DFT results

formula & symmetry & system & functional & remark & ⁸⁹Y HFC principal value (smallest in magnitude) [MHz] & ⁸⁹Y HFC principal value (middle in magnitude) [MHz] & largest-magnitude principal value of the ⁸⁹Y hyperfine tensor [MHz] \\
\hline
cubic Y2O3 & Ia-3 & N on O's site next to a vacancy of Y, charge -1, spin 1/2, on the Y site with 6 O at a mean 2.28 Å, about C1 symmetry, nucleus: Y with 5 O at 2.14 to 2.29 Å, 3.48 Å from the atom with the most spin & HSE & this charge is never the stable one; the isotropic part lacks core polarization & 0.02 & 0.04 & -0.86 \\